Calculated properties

Si, interstitial Be, net spin 1 μB at charge +1 and 0 μB at charge 0, in a metastable form at charge 0 | DFT (r2SCAN) (remark: such barriers missed their lab check, and real ones can be far lower) | Marcus-theory energy barrier to electron capture, initial charge +1 0.05 eV | classical hole-capture energy barrier from the crossing of the configuration-coordinate curves, initial charge 0 1.15 eV
β-Si3N4 (P63/m, no. 176), Ge on the N site, on the N site with 3 Si neighbours at a mean 1.74 Å, net spin 1 μB at charge 0 and 0 μB at charge -1, in a metastable form at charge 0 | DD-r²SCAN (remark: one charge is never the lowest (negative U); it has rearranged away from the named sites; one vibration describes it poorly; such barriers missed their lab check, and real ones can be far lower) | Marcus-theory energy barrier to electron capture, initial charge 0 1.29 eV
ordered Hf0.5Zr0.5O2 (Pc, no. 7), Mg on the Hf site, net spin 1 μB at charge -1 and 0 μB at charge -2 | DFT (r2SCAN) (remark: one charge is never the lowest (negative U); from an extrapolated curve; such barriers missed their lab check, and real ones can be far lower) | Marcus-theory energy barrier to electron capture, initial charge -1 2.35 eV
α-Al2O3 (R-3c, no. 167), Rh on the Al site, net spin 2 μB at charge -2 and 1 μB at charge -3 | DFT (r2SCAN) (remark: one charge is never the lowest (negative U); one vibration describes it poorly; from an extrapolated curve; such barriers missed their lab check, and real ones can be far lower) | Marcus-theory energy barrier to electron capture, initial charge -2 0.63 eV | Marcus activation energy for hole capture by the defect in charge state -3 2.14 eV
monoclinic HfO2 (P21/c, no. 14), interstitial H complexed with interstitial H, net spin 0 μB at charge 0 and 1 μB at charge -1 | DFT (r2SCAN) (remark: one charge is never the lowest (negative U); one vibration describes it poorly; one charge would lose its carrier to a band; from an extrapolated curve; such barriers missed their lab check, and real ones can be far lower) | Marcus-theory energy barrier to electron capture, initial charge 0 0.37 eV
4H-SiC (P63mc, no. 186), interstitial H complexed with interstitial H, net spin 1 μB at charge -1 and 0 μB at charge -2 | DFT (r2SCAN) (remark: one charge is never the lowest (negative U); the pair isn't bound at some charges; other motions may carry the capture; the carrier moves to other atoms on the way, and a lower barrier may exist; such barriers missed their lab check, and real ones can be far lower) | Marcus activation energy for hole capture by the defect in charge state -2 0.18 eV
GaN, Pt on the Ga site, net spin 3 μB at charge 0 and 2 μB at charge -1 | hybrid DFT (HSE06) (remark: the carrier changes its orbital on the way; such barriers missed their lab check, and real ones can be far lower) | Marcus-theory energy barrier to electron capture, initial charge 0 0.02 eV | classical hole-capture energy barrier from the crossing of the configuration-coordinate curves, initial charge -1 1.51 eV | Marcus activation energy for hole capture by the defect in charge state -1 1.36 eV
monoclinic ZrO2, Si on the Zr site, net spin 1 μB at charge +1 and 0 μB at charge 0, in a metastable form at charge 0 | DFT (r2SCAN) (remark: it has rearranged away from the named sites; from an extrapolated curve; such barriers missed their lab check, and real ones can be far lower) | Marcus-theory energy barrier to electron capture, initial charge +1 1.38 eV
Ge, substitutional N impurity complexed with the vacancy, net spin 1 μB at charge -2 and 0 μB at charge -3 | DD-r²SCAN (remark: other motions may carry the capture; depends on the cell's size; such barriers missed their lab check, and real ones can be far lower) | Marcus activation energy for hole capture by the defect in charge state -3 0.79 eV
AlN, B on the Al site, net spin 1 μB at charge +1 and 0 μB at charge 0 | DFT (r2SCAN) (remark: from an extrapolated curve; such barriers missed their lab check, and real ones can be far lower) | Marcus-theory energy barrier to electron capture, initial charge +1 2.08 eV | classical hole-capture energy barrier from the crossing of the configuration-coordinate curves, initial charge 0 0.45 eV | Marcus activation energy for hole capture by the defect in charge state 0 0.32 eV
β-Ga2O3 (C2/m), W on Ga's site, on the Ga site with 6 O neighbours at a mean 2.00 Å, net spin 1 μB at charge +2 and 2 μB at charge +1 | hybrid DFT (HSE06) (remark: the carrier changes its orbital on the way; such barriers missed their lab check, and real ones can be far lower) | Marcus-theory energy barrier to electron capture, initial charge +2 0.01 eV
zinc-blende Si0.5Ge0.5, Y on the Si site, an ordered alloy, net spin 1 μB at charge 0 and 0 μB at charge -1 | HISS (remark: other motions may carry the capture; such barriers missed their lab check, and real ones can be far lower) | Marcus-theory energy barrier to electron capture, initial charge 0 0.54 eV